Calculated properties

Within r2SCAN, SiSn in Pmma, orthorhombic (+3.6% (001) biaxial strain) is found to have an E_strained − E_unstrained of 22.09 meV atom⁻¹ and a mean biaxial stress (tension positive) of 3.485 GPa.

Mg2Pd3Sb in P-3m1, trigonal (-1.2% (0001) biaxial strain) was studied in PET-MAD-S 1.6 (machine-learned potential), where its E_strained − E_unstrained equals 2.833 meV atom⁻¹ and its mean biaxial stress (tension positive) equals -2.303 GPa.

Within SevenNet-l3i5 (machine-learned potential), PbSc2RuO6 in R3, rhombohedral (-1% (0001) biaxial strain) is found to have an E_strained − E_unstrained of 1.733 meV atom⁻¹ and a mean biaxial stress (tension positive) of -2.120 GPa.

2H-WS2 in P63/mmc (+2.25% uniaxial strain along [11-20], other dimensions held) was studied in LDA, where its E_strained − E_unstrained equals 6.459 meV atom⁻¹ and its applied uniaxial stress (σ > 0 for tension) equals 5.448 GPa.

Within r2SCAN, ZnS in P3m1 (+2.4% biaxial strain in the (0001) plane) is found to have an E_strained − E_unstrained of 10.89 meV atom⁻¹ and a mean biaxial stress (tension positive) of 3.592 GPa.

Within MACE-MPA-0+D3(BJ) (machine-learned potential), MgZnHfTiN4 in P2/m, monoclinic (+2.4% (001) biaxial strain, out-of-plane dimension fixed) is found to have an E_strained − E_unstrained of 17.69 meV atom⁻¹ and a mean biaxial stress (tension positive) of 10.70 GPa.

Within r2SCAN, BaMgAg2V2O8 in P-3 (+2.25% uniaxial strain along [1-100], other dimensions held) is found to have an E_strained − E_unstrained of 3.268 meV atom⁻¹ and an applied uniaxial stress (σ > 0 for tension) of 3.340 GPa.

Within SevenNet-l3i5 (machine-learned potential), Hg2Zn3S5 in R3m (+2% uniaxial strain along [11-20], other dimensions held) is found to have an E_strained − E_unstrained of 2.298 meV atom⁻¹ and an applied uniaxial stress (σ > 0 for tension) of 1.587 GPa.

Cs2MoOBr5 in I4mm, tetragonal (+3% (001) biaxial strain, out-of-plane dimension fixed) was studied in CHGNet 0.3.0 (machine-learned potential), where its E_strained − E_unstrained equals 2.569 meV atom⁻¹ and its mean biaxial stress (tension positive) equals 0.335 GPa.

Within rev-vdW-DF2, scheelite-type YVO4 in I41/a, tetragonal (-3% (100) biaxial strain) is found to have an E_strained − E_unstrained of 14.76 meV atom⁻¹ and a mean biaxial stress (tension positive) of -6.644 GPa.

Cu3TaS2Te2 in Cmm2, orthorhombic (uniaxially strained by -1.5% along [010]) was studied in r2SCAN, where its E_strained − E_unstrained equals 1.051 meV atom⁻¹ and its applied uniaxial stress (σ > 0 for tension) equals -0.953 GPa.

GaAl5SbAs5 in P3m1 (-1.5% biaxial strain in the (0001) plane) was studied in GFN1-xTB (tight binding), where its E_strained − E_unstrained equals 4.398 meV atom⁻¹ and its mean biaxial stress (tension positive) equals -2.151 GPa.

ScAlN2 in P4/mmm (+2.4% biaxial strain in the (001) plane, other dimensions held) was studied in SCAN, where its E_strained − E_unstrained equals 18.89 meV atom⁻¹ and its mean biaxial stress (tension positive) equals 11.90 GPa.

YTaAs in I4/mmm, tetragonal (+2.25% (001) biaxial strain, out-of-plane dimension fixed) was studied in HSEsol, where its E_strained − E_unstrained equals 19.97 meV atom⁻¹ and its mean biaxial stress (tension positive) equals 6.731 GPa.

Within MACE-MPA-0 (machine-learned potential), V2MoO8 in Cmm2 (-1% uniaxial strain along [100]) is found to have an E_strained − E_unstrained of 0.791 meV atom⁻¹ and an applied uniaxial stress (σ > 0 for tension) of -1.769 GPa.

Within r2SCAN, 2H-SiC in P63mc (+2.25% shear strain between [11-20] and [1-100]) is found to have an E_strained − E_unstrained of 3.484 meV atom⁻¹ and a shear stress component of 4.801 GPa.